Calculated properties

Crystal, Space group, Theory, Remark, Zone-center TO phonon frequency [cm^-1], experiment
Ruddlesden-Popper Sr2TiO4, I4/mmm, r2SCAN+D4, the highest polar mode's, 553, -
tetragonal BiOI, P4/nmm, revPBE+D3, the highest polar mode's, 427, -
zinc-blende InSb, F-43m, r2SCANh, -, 178, zone-centre TO phonon = 22.6 meV (300 K)
zinc-blende AlAs, -, r2SCAN+D3, -, 363, "zone-centre TO phonon = 363 cm⁻¹ (zincblende, 300 K)"
rhombohedral CdCl₂, R3̄m, GGA-PBE, the highest polar mode's, 201, -
BN, F-43m, optB86b-vdW, -, 1031, "zone-centre TO phonon = 1056 cm⁻¹ (cubic, polycrystal, 300 K, Raman)"
TlCl, Pm-3m, HSE, -, 22.0, zone-centre TO phonon = 63 cm⁻¹ (infrared reflectivity oscillator fit)
zinc-blende GaSb, F4̄3m, revPBE, -, 205, "zone-centre TO phonon = 224 cm⁻¹ (sphalerite, 298 K)"
B2 CsI, -, revPBE, -, 33.3, "zone-centre TO phonon = 64.2 cm⁻¹ (CsCl type, infrared absorption)"
cubic CoKF₃, -, optB88-vdW, the highest polar mode's, 421, -
tetragonal WOCl₄, I4, PBE+D3, D3 may have made this false; the highest polar mode's, 791, -
zinc-blende AlSb, -, r²SCAN, -, 314, zone-centre TO phonon = 319 cm⁻¹ (300 K)
Cs2HfF6, P-3m1, HSEsol, the highest polar mode's, 478, -
γ-CuI, -, GGA-PBE, -, 122, "zone-centre TO phonon = 128 cm⁻¹ (zinc blende, 190 K, Raman)"
calcite-type FeBO₃, -, r2SCAN+rVV10, the highest polar mode's, 1201, -
xenotime YPO₄, I4₁/amd, RPBE, the highest polar mode's, 991, -
rock-salt PbSe, Fm3̄m, "PET-OMAD, harmonic, on a structure that the potential relaxed and DFT didn't", -, 50.4, "zone-centre TO phonon = 44 cm⁻¹ (NaCl type, 77 K)"
rock-salt CrN, Fm3̄m, r2SCAN+D4, -, 390, -
spinel MoAg₂O₄, -, DFT-LDA, the highest polar mode's, 782, -
cubic LiF, Fm3̄m, DFT-LDA, -, 340, zone-centre TO phonon = 307 cm⁻¹ (cubic)
scheelite-type MoSrO₄, I4₁/a, r2SCAN+D4, the highest polar mode's, 813, -
AlN, F-43m, vdW-DF-cx, -, 651, zone-centre TO phonon = 655 cm⁻¹ (zincblende)
trigonal ZrRb₂F₆, P3̄m1, r2SCAN0, the highest polar mode's, 511, -
spinel Fe₂ZnO₄, Fd3̄m, PBE0, the highest polar mode's, 528, -